r2SCAN ΔSCF on r2SCAN+rVV10 geometries run on amorphous Al₂O₃ bearing 7.2 OH groups per square nanometer, surface Al atom (bonded to 5 O, and to F of the adsorbate; 2.0 Å below the adsorbate-free surface's top heavy atom) beside intact adsorbed SiMe3F, coverage 0.90 per nm² (remark: its lab check passed, but had no case like this; one small patch, and a learned potential made the glass; the surface is metastable, as it has a lower form; its calibration, in a metal, may not carry over) finished: Al 2p3/2 XPS binding energy referred to the vacuum level of the surface before adsorption and calibrated to a single measured peak = 80.12 eV